Sc-Zr-Cu compound ScZr₄Cu (P4/mmm), (110) facet, 8.9 Å thick; DFT (r2SCAN); electronic density of states near the Fermi level (within about 0.2 eV): 1.321 states/eV per atom
Nb-Cu-Zn compound Nb₂CuZn₃ (P6₃/mmc), (101̄0) facet, 13.0 Å thick; BEEF-vdW; electronic density of states near the Fermi level (within about 0.2 eV): 0.700 states/eV per atom
Au-Ag-Sn compound Au₃AgSn₃ (R3̄), (101̄1) facet, 12.9 Å thick; vdW-DF3-opt1; electronic density of states near the Fermi level (within about 0.2 eV): 0.432 states/eV per atom
nickel aluminum phosphide (Ni₂AlP) (P2₁/c), (010) facet, 13.6 Å thick; hybrid DFT (HSE06); electronic density of states near the Fermi level (within about 0.2 eV): 0.264 states/eV per atom
barium palladium boride (BaPd₄B) (Pnma), (001) facet, 6.0 Å thick; DFT-PBEsol; electronic density of states near the Fermi level (within about 0.2 eV): 0.319 states/eV per atom
Zn-Al compound Zn₄Al₃ (P6₃/m), (0001) facet, 6.9 Å thick; HLE17; electronic density of states near the Fermi level (within about 0.2 eV): 0.427 states/eV per atom
Zr-Mo-Rh compound Zr₆MoRh (I4/mmm), (100) facet, 7.0 Å thick; hybrid DFT (HSE06); electronic density of states near the Fermi level (within about 0.2 eV): 0.603 states/eV per atom
Sc3RhAu2 (P4/mmm); hybrid DFT (HSE06) (remark: doubtful); electronic density of states near the Fermi level (within about 0.2 eV): 0.447 states/eV per atom
molybdenum cobalt phosphide (MoCoP) (Pnma), (100) facet, 11.5 Å thick; DFT-PBEsol; electronic density of states near the Fermi level (within about 0.2 eV): 0.901 states/eV per atom
Ru-Cu-Al compound Ru₂CuAl₃, slab cut parallel to the (010) plane, ~12 Å thick ({110} of the parent cubic lattice), outermost Ru replaced by Co; DFT-PBEsol; electronic density of states near the Fermi level (within about 0.2 eV): 0.488 states/eV per atom; spin polarisation of the electronic states near the Fermi level: -2.45 %; maximum local spin moment: 0.462 μB
V-Pd compound VPd₅ (Cmmm); DFT-PBEsol; electronic density of states near the Fermi level (within about 0.2 eV): 1.036 states/eV per atom; spin polarisation of the electronic states near the Fermi level: 25.53 %; maximum local spin moment: 0.567 μB
La-Ir-Al compound LaIrAl, slab cut parallel to the (010) plane, approximately 8 Å thick, indexed in the ordered unit cell, with Ga on the outermost Al sites; DFT (r2SCAN); electronic density of states near the Fermi level (within about 0.2 eV): 0.682 states/eV per atom
yttrium copper telluride (Y₅CuTe₄) (I4/m), (110) facet, 6.7 Å thick; DFT (r2SCAN) (remark: doubtful: the average over energy may be far from the value at the Fermi level itself, and can even change the other way); electronic density of states near the Fermi level (within about 0.2 eV): 0.584 states/eV per atom
NiSiP₂ (P3m1); TASK; electronic density of states near the Fermi level (within about 0.2 eV): 0.345 states/eV per atom; mean Fermi speed: 5.897 10⁵ m/s
Ti-Au-Al compound TiAuAl (P6₃/mmc), (112̄0) facet, 6.6 Å thick; hybrid DFT (HSE06); electronic density of states near the Fermi level (within about 0.2 eV): 0.743 states/eV per atom
lithium barium ruthenium oxide (LiBa₂RuO₆) (Fm3̄m), (110) facet, 8.5 Å thick; r2SCAN+D3(BJ)-ATM; electronic density of states near the Fermi level (within about 0.2 eV): 0.342 states/eV per atom; spin polarisation of the electronic states near the Fermi level: 98.98 %; maximum local spin moment: 1.007 μB
InNiGe (F-43m), (110) surface, 8.4 Å film; DFT-PBEsol; electronic density of states near the Fermi level (within about 0.2 eV): 0.617 states/eV per atom
Ti5O2, (001) film, about 8 Å thick, with Hf for the outermost Ti; rev-vdW-DF2; electronic density of states near the Fermi level (within about 0.2 eV): 0.834 states/eV per atom
chromium boride (CrB) (Cmcm), (100) facet, 8.7 Å thick; optB86b-vdW; electronic density of states near the Fermi level (within about 0.2 eV): 0.820 states/eV per atom
Fe2PtNi (R-3m), (10-10) surface, 6.0 Å film; DFT-PBEsol; electronic density of states near the Fermi level (within about 0.2 eV): 1.051 states/eV per atom; spin polarisation of the electronic states near the Fermi level: -59.63 %; maximum local spin moment: 2.999 μB
Au3In2Bi (Cmcm), (010) surface, 3.8 Å film; DFT-PBEsol; electronic density of states near the Fermi level (within about 0.2 eV): 0.460 states/eV per atom
ZrCd (P4/nmm), (110) surface, 8.7 Å film; HISS; electronic density of states near the Fermi level (within about 0.2 eV): 0.588 states/eV per atom
Nb-Au compound NbAu₂ (I4/mmm); OFR2 (remark: doubtful); electronic density of states near the Fermi level (within about 0.2 eV): 0.601 states/eV per atom; mean Fermi speed: 6.992 10⁵ m/s
Hf-Cr-In compound Hf₂CrIn (P4/mmm), (110) facet, 11.5 Å thick; DFT-PBEsol; electronic density of states near the Fermi level (within about 0.2 eV): 0.932 states/eV per atom; spin polarisation of the electronic states near the Fermi level: -16.81 %; maximum local spin moment: 1.528 μB
SnSi3C (Imm2), (010) surface, 5.6 Å film; r2SCAN+SOC; electronic density of states near the Fermi level (within about 0.2 eV): 0.312 states/eV per atom
Pt-Cu compound Pt₄Cu₅ (I4/mmm), (001) facet, 3.8 Å thick; DFT-PBEsol; electronic density of states near the Fermi level (within about 0.2 eV): 1.018 states/eV per atom
Ca-Sc-Ni compound CaSc₄Ni₅ (P4/mmm), (101) facet, 12.4 Å thick; optB88-vdW; electronic density of states near the Fermi level (within about 0.2 eV): 0.728 states/eV per atom
Sr-Pd-Ga compound SrPdGa₂ (R3̄m), (112̄0) facet, 8.6 Å thick; mBEEF; electronic density of states near the Fermi level (within about 0.2 eV): 0.668 states/eV per atom
ThN, (001) film, about 13 Å thick, with Sc for the outermost Th; DFT-PBEsol; electronic density of states near the Fermi level (within about 0.2 eV): 0.217 states/eV per atom
niobium vanadium carbide (Nb₄V₂C₃) (P31m), (101̄0) facet, 13.7 Å thick; hybrid DFT (HSE06); electronic density of states near the Fermi level (within about 0.2 eV): 0.389 states/eV per atom
La₃Si₂C₂ (100) (I4/mmm), 3.8 Å thick; vdW-DF3-opt1; electronic density of states near the Fermi level (within about 0.2 eV): 0.845 states/eV per atom
Ti-Nb compound TiNb, slab cut parallel to the (110) plane, approx. thickness 14 Å, Zn instead of the outermost Nb; DFT (r2SCAN); electronic density of states near the Fermi level (within about 0.2 eV): 1.457 states/eV per atom